Simulation summary

When TaVPd10 (C2/m, monoclinic) is calculated with r2SCAN, the volume is 15.0 Å³/atom.

We ran rev-vdW-DF2 on CrFeSe2F2 (Pm) and found that its formation energy is -1.10 eV/atom.

We ran DD-RSH-CAM on Sr5N2Se2 (C2/m) and found that its computed band gap is 1.84 eV.

When MnCrP2 (P63/mmc) is calculated with AM05, the net magnetic moment is 0.25 μB/atom.

When CuTaVO6 (P-1, triclinic) (ordered P-1 structure with 67% unlike-atom pairs) is calculated with LDA+U (remark: not the ground state), the net magnetic moment is 0.11 μB/atom.

We ran HSE06+D3(BJ) on NbWZr2S8 (P3m1, trigonal) (pressure: 1.5 GPa) and found that its computed band gap is 0.00 eV.

When Lu2RuIr (Fm-3m) (on the lattice of Sc2RuIr) is calculated with HSE06, the density of states within about 0.2 eV of the Fermi level is 0.306 states/eV per atom, the mean Fermi velocity is 10.27 10⁵ m/s, the shear modulus (Hill average) is 108.8 GPa, the Young's modulus (Hill average) is 284.1 GPa, the elastic constant C11 is 387.0 GPa and the elastic constant C12 is 172.8 GPa.

When Mn2Co2Ni3 (Cmmm, orthorhombic) is calculated with r2SCAN (remark: not the ground state), the volume is 11.6 Å³/atom.

We ran LDA on COSe (R3m, rhombohedral) ((10-10)-plane biaxial strain: +4.5%) (remark: without LO-TO splitting) and found that its highest zone-center phonon frequency is 1987 cm-1.

When MgLi2SiSe4 (I-42m, tetragonal) is calculated with PET-OMAD-S (machine-learned potential), the bulk modulus is 37 GPa.

We ran r²SCAN+rVV10 on C4H12Br4FeAs (F-43m) (+1.5% shear strain between [001] and [110]) and found that its hole mass (harmonic mean over directions) is 1.304 m_e and its largest spin moment on one atom is 3.861 μB.

When Zn2GaMg (Pmma, orthorhombic) (uniaxial strain ε = -1% along [001]) is calculated with r2SCAN, the lattice constant a is 4.051 Å, the lattice constant b is 4.034 Å, the lattice constant c is 7.991 Å, the density is 5.718 g/cm³, the mean distance to the nearest neighbour is 2.726 Å and the shortest distance from Mg to its first shell of neighbours is 2.822 Å.

We ran WC on Sr2Pt4AgSb3 (P-4m2, tetragonal) (uniaxial strain ε = -3% along [001]) and found that its computed band gap is 0.00 eV.

We ran SG4 on A15 Nb3Al (Pm-3n, cubic) and found that its volume is 17.0 Å³/atom.

When MgCeRu2P2 (P-3m1) is calculated with r²SCAN+rVV10, the computed band gap is 0.00 eV.

We ran PBEsol on V4MoSi3C8 (P3m1, trigonal) and found that its formation energy is 0.14 eV/atom.

When Na4CdAs2 (R-3m, rhombohedral) is calculated with evGW@r²SCAN, the computed band gap is 1.70 eV.

We ran r2SCAN on Y2O2Te (I4/mmm) and found that its mean electron effective mass is 1.72 m_e.

When TaNb3As4Se4 (C2, monoclinic) (pressure: 5 GPa) is calculated with HSEsol, the computed band gap is 0.00 eV.

When Ba2InBi5 (I4mm, tetragonal) (uniaxial strain ε = -2.4% along [110]) is calculated with rev-vdW-DF2, the density of states within about 0.2 eV of the Fermi level is 0.556 states/eV per atom.

We ran r2SCAN on Ir3Te4 (R-3m, rhombohedral) ((11-20)-plane biaxial strain: +0.8%) and found that its density of states within about 0.2 eV of the Fermi level is 0.890 states/eV per atom, its energy relative to the unstrained cell is 0.595 meV/atom and its mean in-plane stress, positive in tension is 0.523 GPa.

When Ca2CPNIBr (Pm) is calculated with GLLB-SC, the computed band gap is 4.58 eV.

We ran PBEsol on Sr2NiAg (P6_3/mmc, hexagonal) (using the Sr2NiCu cell parameters) and found that its computed band gap is 0.00 eV.

When V5Ru3 (P4/mmm, tetragonal) is calculated with r²SCAN+SOC, the density of states within about 0.2 eV of the Fermi level is 1.041 states/eV per atom.

We ran G0W0+BSE on C8H6Te2 (P21/c) and found that its binding energy of the lowest direct exciton is 0.696 eV, its energy of the lowest bright exciton is 2.659 eV and its refractive index at 589 nm with excitons is 2.218.

We ran BLYP on MgInSnP (P4mm, tetragonal) and found that its volume is 28.9 Å³/atom.

We ran HSE06 on Fe2NiB (I-4) and found that its net magnetic moment is 1.57 μB/atom.

We ran SevenNet-l3i5 (machine-learned potential) on AuNiSn4 (I-4m2, tetragonal) and found that its volume is 23.5 Å³/atom.

We ran rigid-ion Morse (force field) on BaSr2Zn3O6 (C2) and found that its bulk modulus is 79 GPa.

When Sc5Ag4Al (P4/mmm, tetragonal) is calculated with HSE06, the computed band gap is 0.00 eV.

We ran mBEEF on Mn4NiC2As (P-6m2) (-0.8% biaxial strain in the (11-20) plane) and found that its net magnetic moment is 1.22 μB/atom.

When Li2MgSiS4 (I-4, tetragonal) ((001)-plane biaxial strain: -2%) is calculated with HSE06, the strain normal to the (001) plane is 2.470 %.